First-principles data

PBE run on RbLaMn₄As₄ [C2/m, No. 12], sheared by +6.75% between the [010] and [001] axes finished: largest spin moment on one atom = 3.438 μB, energy relative to the unstrained cell = 10.31 meV/atom, shear stress = 2.287 GPa